DFT results

[RPBE//rev-vdW-DF2] the reaction CH2CH(CH2)O* → CH2CH(CH)O* + H* on Mo(321) (remark: not checked against measurements): reaction energy with each species adsorbed separately = 0.14 eV
[HSE06-D3(BJ)//r2SCAN+rVV10] clean Si(001)-(2×1) capped with a single atomic layer of As, reaction N (adatom) + As (top layer) → N (top layer) + As (adatom) (an adatom's exchange into the top layer), periodic surface cell, 2.36 nm² (remark: not checked against measurements): reaction energy = -1.05 eV
[HSE06-D3(BJ)//r2SCAN+rVV10] NH₂/NH-terminated amorphous Si₃N₄ (4.3 NH₂/nm², 4.3 NH/nm²), reaction N-H* + Ru(tmm)(CO)3 → N-Ru(CO)3(tmm·H)* (Ru(tmm)(CO)3 = tricarbonyl(trimethylenemethane)ruthenium) at a full inhibitor layer of butylamine (bound by BuNH2 → C4H11N*; 1.7 per nm²), less one molecule per cell,, simulation cell cross-section 1.16 nm² (remark: not checked against measurements; its edge-sharing tetrahedra may be unusually reactive; one patch of a glass that a learned potential made; the slab has a lower form): ΔEr for forming the adsorbed products from the non-interacting reactants = -0.06 eV
[optB88-vdW//rev-vdW-DF2] the reaction SiOC(CH3)(CHC(CH3)(O))* → acac* + Si* on Ru(10-11), acac: acetylacetonate (remark: not checked against measurements): reaction energy with each species adsorbed separately = -0.39 eV
[rev-vdW-DF2//r2SCAN+rVV10] OH-terminated amorphous HfO₂ (6.7 OH nm⁻²), reaction BuNH2 → C4H10N* + H* (by N-H scission; BuNH2 = butylamine), simulation cell cross-section 1.19 nm² (remark: not checked against measurements; one patch of a glass that a learned potential made): ΔEr for forming the adsorbed products from the non-interacting reactants = -0.20 eV
[optB88-vdW//r2SCAN+rVV10] OH-terminated a-MoO₃ (4.1 OH/nm²) as a model for molybdenum native oxide, reaction O-[C3H9Si]* + Hf(NMe2)4 → O-Hf(NMe2)3* + [C3H9Si]NMe2 (Hf(NMe2)4 = tetrakis(dimethylamido)hafnium) at a full inhibitor layer of (dimethylamino)trimethylsilane (bound by SiMe3(NMe2) + H* → SiC3H9* + C2H7N; 2.7 per nm²), simulation cell cross-section 1.46 nm² (remark: not checked against measurements; one patch of a glass that a learned potential made): ΔEr for forming the adsorbed products from the non-interacting reactants = -0.09 eV
[optB88-vdW//rev-vdW-DF2] the reaction AlH2Cl* → AlH2* + Cl* on Al/Rh-terminated RhAl(110) (remark: this method puts whole depositions too far uphill): reaction energy with each species adsorbed separately = 0.54 eV
[RPBE//rev-vdW-DF2] reaction TiCpCl3* + Al(CH3)3* → Al(CH3)3Cl* + TiCpCl2* on Al-terminated γ-TiAl(110) (remark: this method puts whole depositions too far uphill; may include the slab's own magnetism): reaction energy with each species adsorbed separately = -0.42 eV
[rev-vdW-DF2] CH₃C(CH₂)CH₂* → CH₃C(CH)CH₂* + H* on N/Ti-terminated TiN(100) (remark: not checked against measurements): reaction energy with each species adsorbed separately = 1.79 eV
[HSE06-D3(BJ)//r2SCAN+rVV10] OH-terminated amorphous SiO₂ (4.1 OH nm⁻²), reaction [C2H3O2]* + Ru(dmbd)(CO)3 → [C2H3O2]Ru(dmbd)(CO)2* + CO (Ru(dmbd)(CO)3 = tricarbonyl(2,3-dimethylbutadiene)ruthenium) at a full inhibitor layer of acetic acid (bound by AcOH + OH* → C2H3O2* + H2O; 3.4 per nm²), simulation cell cross-section 1.45 nm² (remark: not checked against measurements; one patch of a glass that a learned potential made; the slab has a lower form): ΔEr for forming the adsorbed products from the non-interacting reactants = 0.56 eV, overall reaction energy, separated reactants to separated products = 0.76 eV
[RPBE//rev-vdW-DF2] formation of CH₄* and Al* from Al(CH₃)* and H* on the Al-terminated Al₃Ti (110) facet (remark: this method puts whole depositions too far uphill): reaction energy with each species adsorbed separately = -0.19 eV
[r2SCAN+rVV10//rev-vdW-DF2] elementary step MoF₆(ads) + H(ads) → MoF₅(ads) + HF(ads) on the Si-terminated (110) surface of Mo₃Si (remark: this method puts whole depositions too far uphill): reaction energy with each species adsorbed separately = -0.01 eV